Calculated properties

According to LAK on r2SCAN geometries, an O atom (bonded to 1 Ga and 2 Zn; 2.83 Å from the defect) at interstitial H (charge +1; as a hydroxyl; nearest metals Ga at 2.4 Å, Zn at 2.4 Å, Zn at 2.5 Å, Zn at 2.9 Å and Zn at 3.0 Å) in amorphous ternary oxide containing gallium and zinc in a mole ratio of 1 to 2 (remark: such values missed their lab check; a learned potential made the glass; includes a lasting rearrangement of the glass) has a quadrupole coupling C_Q of ¹⁷O of 3.14 MHz.
At the CCSD(T)//ωB97X-D3(BJ) level, the gas-phase dissociative electron attachment e⁻ + Se(NEt2)(OH) → Se(OH)⁻ + NEt2 (remark: not checked against measurements) shows a thermochemical threshold energy at 0 K of 0.53 eV.
At the r2SCAN+rVV10 level, CoCp2 adsorbed on bare AlN(10-10) (coverage 1.08 per nm², intact) (remark: partly dissociated, with a bond stretched by over 18%; at best metastable, as a reacted form is lower in r2SCAN+rVV10) shows a largest change in C-H bond length on adsorption of 0.019 Å.
At the optB88-vdW//rev-vdW-DF2 level, the reaction IrCp(CO)2* → Ir(cyclo[CCHCHCHCH])(CO)2* + H* on Ir(211) precovered with 7.7 O per nm² (cell cross-section 1.82 nm^2) (remark: the same calculation in rev-vdW-DF2 missed its lab check on clean surfaces' barriers; further bonds break past the saddle) shows an energy of the transition state relative to the gas-phase reactant of -1.31 eV and an energy of the transition state less that on the clean surface, both relative to the gas of 2.72 eV.